crystal	symmetry	functional	result
InHSe	P-1	mBEEF	CBM effective mass 0.28 mₑ
Ba-Zn compound Ba2Zn	I4/mmm	r2SCAN+D4	density of states within about 0.4 eV of the Fermi energy 0.931 states/eV per atom
ScAgCdP2	P3m1	PET-OMat-S (machine-learned potential)	formation energy from the elements -0.53 eV per atom
HfTaS2Se2	Cm	r2SCAN+rVV10	average volume per atom 22.1 Å³ per atom